| compound | case | functional | remark | intrinsic Ec from the steepest slope of the path (forward) [MV/cm] | backward intrinsic coercive field (maximum-slope estimate from the switching path) [MV/cm] |
|---|---|---|---|---|---|
| polar Pca2₁ phase of HfO2 with 3.12 cat.% Mg and compensating vacancies on 1.56% of O sites | (001) film at 0% biaxial strain, one quasi-random Hf31MgO63 cell, uniform polarization reversal with the polar and spacer layers swapping roles | DFT-LDA | the same calculation in r2SCAN+rVV10 missed its lab check; real films switch at far lower fields | 27.1 | 27.4 |
| wurtzite-type GaN with gadolinium substituted on 41.7% of the cation sites | stress-free, one quasi-random Ga28Gd20N48 cell, uniform polarization reversal through the layered hexagonal structure | DFT-LDA | the same calculation in r2SCAN+rVV10 missed its lab check; real films switch at far lower fields | 21.7 | 24.1 |
| wurtzite-type AlN with lutetium substituted on 33.3% of the cation sites | (0001) film at -3% biaxial strain, one quasi-random Al32Lu16N48 cell, uniform polarization reversal through the layered hexagonal structure | r2SCAN+rVV10 | this method missed its lab check; real films switch at far lower fields | 43.7 | 44.8 |
| polar orthorhombic (Pca21) ZrO2 | (001) film at 0% biaxial strain, uniform polarization reversal with the polar and spacer layers swapping roles | DFT-LDA | the same calculation in r2SCAN+rVV10 missed its lab check; real films switch at far lower fields | 11.1 | 11.0 |
| Pca2_1 Hf0.5Zr0.5O2:Nb with 12.5% Nb and 3.12% charge-compensating vacancies, both on the cation sublattice | stress-free, one quasi-random Zr14Hf13Nb4O64 cell, uniform polarization reversal with the polar and spacer layers swapping roles | DFT-LDA | the same calculation in r2SCAN+rVV10 missed its lab check; real films switch at far lower fields | 14.8 | 11.5 |
| zinc- and silicon-codoped wurtzite AlN, with 8.33% and 8.33% of cation sites occupied, respectively | (0001) film at -3% biaxial strain, one quasi-random Al40Zn4Si4N48 cell, uniform polarization reversal through the layered hexagonal structure | r2SCAN+rVV10 | this method missed its lab check; real films switch at far lower fields | 55.5 | 56.4 |
| wurtzite-type AlN with scandium substituted on 16.7% of the cation sites | (0001) film at +3% biaxial strain, one quasi-random Al40Sc8N48 cell, uniform polarization reversal through the layered hexagonal structure | r2SCAN+rVV10 | this method missed its lab check; real films switch at far lower fields | 16.7 | 16.8 |
| polar orthorhombic (Pca21) HfO2 with Gd on 12.5% of the cation sites and Ta on 12.5% of the cation sites | stress-free, one quasi-random Hf24Gd4Ta4O64 cell, uniform polarization reversal with oxygen crossing the cation planes, through Pbcm | DFT-LDA | the same calculation in r2SCAN+rVV10 missed its lab check; real films switch at far lower fields | 17.5 | 18.6 |
| polar o-ZrO2 with 6.25% of the cations replaced by Ge | (111) film at 0% biaxial strain, one quasi-random Zr30Ge2O64 cell, uniform polarization reversal with oxygen crossing the cation planes, through Pbcm | r2SCAN meta-GGA | the same calculation in r2SCAN+rVV10 missed its lab check; real films switch at far lower fields | 17.3 | 19.1 |
| magnesium- and hafnium-codoped wurtzite AlN, with 16.7% and 16.7% of cation sites occupied, respectively | stress-free, one quasi-random Al32Mg8Hf8N48 cell, uniform polarization reversal through the layered hexagonal structure | GGA-PBEsol | the same calculation in r2SCAN+rVV10 missed its lab check; real films switch at far lower fields | 11.8 | 11.6 |
| wurtzite-type GaN with indium substituted on 33.3% of the cation sites | stress-free, one quasi-random Ga32In16N48 cell, uniform polarization reversal through the layered hexagonal structure | r2SCAN meta-GGA | the same calculation in r2SCAN+rVV10 missed its lab check; real films switch at far lower fields | 35.1 | 35.5 |
| polar orthorhombic (Pca21) ZrO2 with Sc on 12.5% of the cation sites and Ta on 12.5% of the cation sites | stress-free, one quasi-random Zr24Sc4Ta4O64 cell, uniform polarization reversal with oxygen crossing the cation planes, through Pbcm | GGA-PBEsol | the same calculation in r2SCAN+rVV10 missed its lab check; real films switch at far lower fields | 16.2 | 15.1 |
| wurtzite-structure ZnO | (0001) film at 0% biaxial strain, uniform polarization reversal through the layered hexagonal structure | r2SCAN+rVV10 | this method missed its lab check; real films switch at far lower fields | 28.6 | 28.5 |
| polar o-ZrO2 with 6.25% of the cations replaced by Si | (111) film at 0% biaxial strain, one quasi-random Zr30Si2O64 cell, uniform polarization reversal with the polar and spacer layers swapping roles | r2SCAN+rVV10 | this method missed its lab check; real films switch at far lower fields | 13.3 | 13.2 |
| wurtzite-type Al0.83Sc0.17N with yttrium substituted on 16.7% of the cation sites | stress-free, one quasi-random Al32Sc8Y8N48 cell, uniform polarization reversal through the layered hexagonal structure | GGA-PBEsol | the same calculation in r2SCAN+rVV10 missed its lab check; real films switch at far lower fields | 14.1 | 16.2 |
| wurtzite GaN with As on 8.33% of the anion sites | stress-free, Ga48N44As4 cell, uniform polarization reversal through the layered hexagonal structure | r2SCAN meta-GGA | the same calculation in r2SCAN+rVV10 missed its lab check; real films switch at far lower fields | 40.0 | 39.9 |
| polar Pca2₁ phase of ZrO2 with 3.12 cat.% Mg and compensating vacancies on 1.56% of O sites | (111) film at 0% biaxial strain, one quasi-random Zr31MgO63 cell, uniform polarization reversal with the polar and spacer layers swapping roles | GGA-PBEsol | the same calculation in r2SCAN+rVV10 missed its lab check; real films switch at far lower fields | 8.9 | 6.9 |
| polar Pca2₁ phase of Hf0.5Zr0.5O2 with 6.25 cat.% La and compensating vacancies on 1.56% of O sites | (111) film at -2% biaxial strain, one quasi-random Hf15Zr15La2O63 cell, uniform polarization reversal through the tetragonal structure | r2SCAN meta-GGA | the same calculation in r2SCAN+rVV10 missed its lab check; real films switch at far lower fields | 6.8 | 3.7 |
| Y–Ce co-doped polar o-phase Hf0.5Zr0.5O2 (Pca2_1) with Y on 6.25% and Ce on 3.12% of cation sites, compensated by vacancies on 1.56% of O sites | stress-free, one quasi-random Zr15Hf14Y2CeO63 cell, uniform polarization reversal with oxygen crossing the cation planes, through Pbcm | r2SCAN+rVV10 | this method missed its lab check; real films switch at far lower fields | 15.6 | 20.1 |
| polar o-Hf0.5Zr0.5O2 with 9.38% of the cations replaced by Ti | stress-free, one quasi-random Zr15Hf14Ti3O64 cell, uniform polarization reversal through the tetragonal structure | r2SCAN+rVV10 | this method missed its lab check; real films switch at far lower fields | 9.4 | 14.4 |
| polar Pca2₁ phase of ZrO2 with 6.25 cat.% Gd and compensating vacancies on 1.56% of O sites | (111) film at 0% biaxial strain, one quasi-random Zr30Gd2O63 cell, uniform polarization reversal through the tetragonal structure | DFT-LDA | the same calculation in r2SCAN+rVV10 missed its lab check; real films switch at far lower fields | 9.5 | 7.5 |
| polar Pca2₁ phase of Hf0.5Zr0.5O2 with 12.5 cat.% Lu and compensating vacancies on 3.12% of O sites | stress-free, one quasi-random Hf14Zr14Lu4O62 cell, uniform polarization reversal with the polar and spacer layers swapping roles | r2SCAN+rVV10 | this method missed its lab check; real films switch at far lower fields | 6.5 | 2.7 |
| Gd–Sc co-doped polar o-phase HfO2 (Pca2_1) with Gd on 3.12% and Sc on 3.12% of cation sites, compensated by vacancies on 1.56% of O sites | stress-free, one quasi-random Hf30GdScO63 cell, uniform polarization reversal with the polar and spacer layers swapping roles | DFT-LDA | the same calculation in r2SCAN+rVV10 missed its lab check; another path to the same state is lower; real films switch at far lower fields | 22.3 | 17.1 |
| polar orthorhombic (Pca21) ZrO2 with Y on 12.5% of the cation sites and compensating vacancies on 3.12% of the O sites, with the dopants filling adjacent cation planes in turn, normal to the polar phase's b axis | stress-free, Zr28Y4O62 cell, uniform polarization reversal through the tetragonal structure | GGA-PBEsol | the same calculation in r2SCAN+rVV10 missed its lab check; the polar phase is strongly distorted; includes an atom's hop to another site; real films switch at far lower fields | 4.8 | 5.4 |